DFT results

CsBr3 (space group Pnma) by HISS+SOC -> calculated band gap 3.7 eV
orthorhombic lanthanum lutetium oxide by DFT-HSE06 -> lattice constant a 6.010 Å, lattice constant b 8.399 Å, lattice constant c 5.813 Å